the gas-phase dissociative electron attachment e⁻ + Co(O2CH) → Co⁻ + O2CH by B2GP-PLYP-D3(BJ)//ωB97X-D3(BJ) (remark: not checked against measurements; spin-contaminated; an electronic state is unsure) => thermochemical threshold energy at 0 K 2.66 eV
gas-phase DEA reaction MoF<sub>2</sub>Cl + e⁻ → MoF<sub>2</sub>⁻ + Cl by PBE0-D3(BJ)//ωB97X-D3(BJ) (remark: not checked against measurements; a ground state's spin is unsure) => thermochemical threshold energy at 0 K 2.76 eV
gas-phase dissociative electron attachment e⁻ + RuCpCl → RuCl⁻ + Cp by CCSD(T)//ωB97X-D3(BJ) (remark: not checked against measurements; some of this molecule's thresholds have a large triples correction) => thermochemical threshold energy at 0 K 3.27 eV
the gas-phase dissociative electron attachment e⁻ + SiF(NH3) → Si(NH3) + F⁻ by r2SCAN-D4//ωB97X-D3(BJ) (remark: not checked against measurements) => thermochemical threshold energy at 0 K 2.55 eV
gas-phase dissociative ionization e⁻ + SiCpH3 → SiCpH2 + H⁺ + 2 e⁻ by CCSD(T)//ωB97X-D3(BJ) (remark: not checked against measurements) => thermochemical threshold energy at 0 K 17.50 eV
the gas-phase dissociative ionization e⁻ + MoCl5(NHMe2) → MoCl5 + HNMe2⁺ + 2 e⁻ by B2GP-PLYP-D3(BJ)//ωB97X-D3(BJ) (remark: not checked against measurements) => thermochemical threshold energy at 0 K 9.44 eV
gas-phase dissociative electron attachment e⁻ + MoCl5(SMe) → MoCl4(SMe)⁻ + Cl by PBE0-D3(BJ)//ωB97X-D3(BJ) (remark: not checked against measurements) => thermochemical threshold energy at 0 K -2.49 eV
the gas-phase dissociative ionization e⁻ + Co(NMe2) → Co + NMe2⁺ + 2 e⁻ by ωB97M-V//ωB97X-D3(BJ) (remark: not checked against measurements; a ground state's spin is unsure; spin-contaminated; the ion is taken intact, though it has a lower isomer) => thermochemical threshold energy at 0 K 11.24 eV